Simulation summary

## tetragonal YRh2As2 in P4/nmm
PBEsol results
average DOS within approximately ±0.4 eV of the Fermi level: 0.529 states/eV per atom

## monoclinic Y3Pt2Ni in P2_1/m
HSE06 results
average DOS within approximately ±0.4 eV of the Fermi level: 0.522 states/eV per atom

## YRhZn, (10-10) film, about 12 Å thick (on the ordered crystal's own axes), with Pd for the outermost Rh
PBEsol results
computed band gap: 0.00 eV

## orthorhombic Hf3Pd4Si4 in Immm, point defect Ge_Si (next to 6 Hf, 2 Pd and 1 Si), with 5% germanium
r2SCAN results
average DOS within approximately ±0.4 eV of the Fermi level: 0.299 states/eV per atom